Simulation summary

Compound; System; Theory; Result
gaseous ReBr4; name: rhenium tetrabromide; ωB97X-D3(BJ); "Re–Br distance (center to ligand) 2.365 Å; θ_min(Br–Re–Br) 94 degrees; ∠(Br–Re–Br)_max 118 degrees"
gaseous ReBr2⁻; quintet, anion of: rhenium dibromide; ωB97X-D3(BJ); "Re–Br distance (center to ligand) 2.455 Å; Br-Re-Br bond angle 180 degrees"